{"compound": "Rb₂Li₂GeO₄", "space_group": "C2/m", "method": "HSE", "calculated band gap [eV]": 4.34}
{"compound": "MgGe₂HgTe₄", "space_group": "P2/m", "method": "PET-OMat-S (machine-learned potential)", "formation energy [eV per atom]": -0.23}
{"compound": "Cs₂K₂Mg₄SbAs₃", "space_group": "I4mm", "system": "+0.75% biaxial strain in the (001) plane", "method": "mBEEF", "energy relative to the unstrained cell [meV/atom]": 0.557, "mean in-plane stress, positive in tension [GPa]": 0.401}
{"compound": "chromium monocarbide", "space_group": "Cmcm", "method": "PBEsol+DMFT", "largest lasting moment of a d shell in the paramagnet [μB]": 0.160, "largest instantaneous moment of a d shell [μB]": 1.827, "mass enhancement of the quasiparticles": 1.189}
{"compound": "Cu2ZrAs2", "space_group": "P-3m1", "method": "HSE", "calculated band gap [eV]": 0.00}
{"compound": "Sc2Sn", "space_group": "P63/mmc", "method": "PET-OMat-S (machine-learned potential)", "elastic constant C44 [GPa]": 36.15, "Poisson's ratio (Hill average)": 0.282, "longitudinal speed of sound in a polycrystal [km/s]": 4.794, "transverse speed of sound in a polycrystal [km/s]": 2.640, "elastic Debye temperature [K]": 308.7}
{"compound": "SnPbTi₂O₆", "space_group": "P4mm", "method": "OFR2", "volume [Å³ per atom]": 13.0}
{"compound": "LiCd₂AlSe₄", "space_group": "I-42m", "method": "PET-MAD-S 1.6 (machine-learned potential)", "bulk modulus [GPa]": 43}
{"compound": "HfVF6", "space_group": "Fm-3m", "method": "SevenNet-l3i5 (machine-learned potential)", "remark": "without LO-TO splitting", "highest zone-center phonon [cm⁻¹]": 668}
{"compound": "MgAt2", "space_group": "P42/nmc", "method": "r²SCAN+D3(BJ)", "remark": "without LO-TO splitting", "highest zone-center phonon [cm⁻¹]": 303}
{"compound": "Hf₂TiVN", "space_group": "P4/mmm", "system": "on the lattice of Hf2TiTaN", "method": "GGA-PBEsol", "mean distance to the nearest neighbour [Å]": 2.305, "mean distance from the V site to its 12 nearest neighbours [Å]": 3.056}
{"compound": "HfZrSnTe₆", "space_group": "P3m1", "method": "rVV10", "remark": "without LO-TO splitting", "highest zone-center phonon [cm⁻¹]": 200}